{"compound": "Mo3NbTa4", "space_group": "Pmmm, #47", "system": "neutral Mo-on-Ta antisite defect (Mo_Ta) (next to 4 Mo and 4 Nb), simulation box of 32 atoms", "method": "r2SCAN+SOC", "density of states within about 0.4 eV of the Fermi level [states/eV per atom]": 0.856}
{"compound": "Al2CuIr2NiZr2", "space_group": "P-4m2, #115", "system": "neutral Ir-on-Al antisite defect (Ir_Al), simulation box of 32 atoms", "method": "LDA", "density of states within about 0.4 eV of the Fermi level [states/eV per atom]": 0.586}
{"compound": "ordered Sc3.5Ga1.5N", "space_group": "Cmmm, #65", "system": "neutral Ga monovacancy (V_Ga) (next to 2 Ga and 10 Sc), simulation box of 24 atoms", "method": "PBEsol", "density of states within about 0.4 eV of the Fermi level [states/eV per atom]": 0.623}
{"compound": "AgAl6Cu", "space_group": "Fm-3m, #225", "system": "neutral Cu monovacancy (V_Cu), simulation box of 32 atoms", "method": "PBEsol", "remark": "doubtful", "density of states within about 0.4 eV of the Fermi level [states/eV per atom]": 0.391}
{"compound": "Au2Ti", "space_group": "I4/mmm, #139", "system": "Hf at the Ti position (Hf_Ti), 1 out of 9", "method": "PBEsol", "density of states within about 0.4 eV of the Fermi level [states/eV per atom]": 0.651, "spin polarisation near the Fermi level [%]": 21.38, "net spin moment of the cell [μB]": 2.667, "largest spin moment on one atom [μB]": 0.325}
{"compound": "Mn4VFeAl2", "space_group": "P4/mmm", "method": "mBEEF", "remark": "doubtful", "density of states within about 0.4 eV of the Fermi level [states/eV per atom]": 0.586, "spin polarisation near the Fermi level [%]": -4.65, "largest spin moment on one atom [μB]": 2.797}
{"compound": "Au2Ca2GaMg3", "space_group": "Cm, #8", "method": "r2SCAN+SOC", "density of states within about 0.4 eV of the Fermi level [states/eV per atom]": 0.445}
{"compound": "Ge3Hf5", "space_group": "P63/mcm, #193", "system": "In at the Hf position (In_Hf) (8-fold site), 1 out of 20", "method": "r2SCAN+D3(BJ)-ATM+SOC", "density of states within about 0.4 eV of the Fermi level [states/eV per atom]": 0.507}